formula & method & remark & result \\
\hline
Be₀.₈Al₀.₂O₁.₁ in contact with InGaAs₂ & DFT-r2SCAN & a learned potential made the glass; this method failed its lab check & mass density of the insulator 2.464 g/cc; electronic dielectric constant of the gate insulator 2.612 \\
β-Al₁.₂₅In₀.₅Ga₀.₂₅O₃/β-Al₁.₅In₀.₂₅Ga₀.₂₅O₃ heterostructure on a (2̄01) β-Ga₂O₃ substrate & a dielectric-dependent hybrid with spin–orbit coupling & - & conduction band offset of β-Al₁.₅In₀.₂₅Ga₀.₂₅O₃ with respect to β-Al₁.₂₅In₀.₅Ga₀.₂₅O₃ 0.381 eV; theoretical Eg(β-Al₁.₂₅In₀.₅Ga₀.₂₅O₃) 5.586 eV; theoretical Eg(β-Al₁.₅In₀.₂₅Ga₀.₂₅O₃) 6.254 eV \\
La₂BiO₂(103)/Li₂S(110) interface & r²SCAN+rVV10 with HSE06 band edges & this method failed a lab check: a barrier's change between two metals on one substrate & n-type Schottky barrier 1.77 eV; p-type Schottky barrier 2.56 eV \\
cubic GaN(110)/Zn₂SnO₄(100) [spinel (110)] stack & r²SCAN+rVV10 & - & W_sep 1.98 J/m2; minimum distance across the interface d_min 1.86 Å; interfacial dipole shift -0.67 eV \\
crystalline Zr₃MoC₄ on top of HfO₂, interfacial oxygen 4.5 nm⁻² & r²SCAN with HSE06 band edges & a learned potential made the glass; doubtful & p-type Schottky barrier 4.405 eV \\
Si(001) with a V₃Si overlayer, with Mg segregated at the interface & r²SCAN with HSE06 band edges & this method failed its lab check & n-type Schottky barrier 0.41 eV; p-type Schottky barrier 0.71 eV \\
Ag₃Sn(100)/PrHg(110) stack & r²SCAN+rVV10 & - & W_sep 1.86 J/m2; minimum distance across the interface d_min 2.90 Å; work function difference (Ag₃Sn minus PrHg) 1.14 eV \\
Pm-3m AuZn(100) on P-3m1 Zr5Te6(11-20) & r²SCAN+rVV10 & - & W_sep 1.96 J/m2; minimum distance across the interface d_min 2.70 Å; work function difference (AuZn minus Zr₅Te₆) 1.26 eV \\
two-layer NiCl₂O₈ & r²SCAN+rVV10 & - & work of separation W_sep 0.187 J/m2; shear stiffness 58.1 GPa/nm; interlayer gap d_gap (nucleus to nucleus) 0.763 Å \\
amorphous Zn0.9Al0.1O1.05 on GaN & r²SCAN with hybrid band edges & a learned potential made the glass; this method failed a lab check: barrier for electrons & electron injection barrier -0.437 eV \\
film of PrAlO₃(112̄0) on AlInAs₂(100) [zincblende (110)] & r²SCAN+rVV10 with HSE06 band edges & 4f levels left out & valence band offset of PrAlO₃ with respect to AlInAs₂ -3.34 eV; conduction band offset of PrAlO₃ with respect to AlInAs₂ 0.71 eV \\
F-43m ZnS(110) on I4/mmm XeF2(110) & r²SCAN+rVV10 & - & W_sep 0.19 J/m2; minimum distance across the interface d_min 2.19 Å; interfacial dipole shift 0.86 eV \\
phosphorene monolayer in contact with Cr(100) & r²SCAN+rVV10 with HSE06 band edges & the sheet didn't stay whole; this method failed a lab check: a barrier's change between two contacts, against spectra & n-type Schottky barrier 0.958 eV; p-type Schottky barrier 0.559 eV \\
NbSe₂(0001)/InP(110) stack & r²SCAN+rVV10 & - & minimum distance across the interface d_min 2.40 Å; interfacial dipole shift 0.79 eV \\
R-3c AlF3(10-11) on Pmn21 Te2SO7(010) & r²SCAN+rVV10 & - & W_sep 0.50 J/m2; minimum distance across the interface d_min 1.90 Å; interfacial dipole shift 2.47 eV \\
ZnGa₂Te₄(100)/MgSe(100) stack & r²SCAN+rVV10 & - & W_sep 0.18 J/m2; minimum distance across the interface d_min 3.35 Å; interfacial dipole shift -0.07 eV \\